Within RPBE//r²SCAN+rVV10, the etch step (*Si)2(*SiH)Si(OH) + HF(g) → (*Si)2SiF(OH) + *SiH2 (HF breaking the Si-Si dimer bond) on OH/H-terminated Si(100)-(2×1), one OH and one H per dimer, with the OH groups all on one side of the row (lateral cell area of 1.18 nm²) (remark: r2SCAN+rVV10 missed its lab check on barriers; a higher saddle may lie on the way; a lower path may exist) is found to have an activation energy from the adsorbed state of 1.92 eV, an apparent activation barrier relative to the separated reactants of 1.48 eV and an activation energy of the reverse reaction of 2.32 eV.
Within HSE06-D3(BJ)//r²SCAN+rVV10, the etch step (*NH)3SiF + CH3F(g) → (*NH)2SiF2 + *NH(CH3) (CH3F breaking the Si-N back bond; NH in place of three of the site's O neighbours) on α-cristobalite SiO2(101) with 4.9 single silanols per nm² (1.63 nm² cell) (remark: r2SCAN+rVV10 missed its lab check on barriers) is found to have an activation energy from the adsorbed state of 2.91 eV, an apparent activation barrier relative to the separated reactants of 2.56 eV and an activation energy of the reverse reaction of 3.02 eV.